Crystal & Symmetry & System & Theory & Calculated bandgap energy [eV] \\
\hline
YSc & No. 187 & +0.75% uniaxial strain along [0001] & DFT (PBE) & 0.00 \\
Fe$_{3}$P$_{2}$O$_{10}$ & No. 12 & - & DFT (PBE) & 0.00 \\
Ga$_{5}$InP$_{6}$ & No. 156 & - & HSE06@PBE & 1.96 \\
In$_{3}$GaSe$_{2}$S$_{2}$ & No. 156 & - & r2SCAN+D3(BJ) & 0.85 \\
NaLiTaNbO6 & C2 & -1.5% uniaxial strain along [001] & HSE06@PBE & 5.83 \\
aluminum chloride & - & 2D sheet, biaxial strain ε$_{∥}$ = +1% & PBE0@PBE & 7.89 \\
SnCdSe$_{2}$ & No. 123 & -2.4% uniaxial strain along [001] & MS2 & 0.00 \\
InGaAsSb & R3m & -2% biaxial strain in the (0001) plane & PBE+D3(BJ) & 0.00 \\
InGaAlAs3 & Pmm2 & +1.5% uniaxial strain along [001], other dimensions held & PBE0 & 1.87 \\
Cs$_{2}$AgCrCl$_{6}$ & No. 164 & +1% uniaxial strain along [11-20] & DFT (PBE) & 1.57 \\
CrHf4NbN6 & P-3m1 & +2.4% uniaxial strain along [0001], other dimensions held & HSEsol & 0.00 \\
TiMo$_{3}$N$_{4}$ & No. 10 & on the lattice of HfMo3N4 & SCAN & 0.00 \\